| crystal | case | theory | remark | result |
|---|---|---|---|---|
| amorphous-phase InGaZnO4 | O atom (bonded to 1 Ga and 2 Zn; 3.40 Å from the defect) at an O vacancy holding one H (charge +1; as H on metal; the missing O was bonded to 1 Ga and 2 Zn; nearest metals Zn at 1.8 Å, Zn at 2.6 Å, Ga at 3.5 Å, Zn at 3.6 Å and Zn at 3.6 Å) | r2SCAN | such values missed their lab check; a learned potential made the glass; includes a lasting rearrangement of the glass | C_Q (e²qQ/h) of ¹⁷O 4.33 MHz; EFG asymmetry parameter η 0.38 |
| a-In–Ga–Zn–O with cation ratio In:Ga:Zn = 4:1:1 | O atom (bonded to 4 In at 2.12 to 2.24 Å), defect-free, quenched sample 3 | r2SCAN with semicore states | such values missed their lab check; a learned potential made the glass | C_Q (e²qQ/h) of ¹⁷O 1.70 MHz |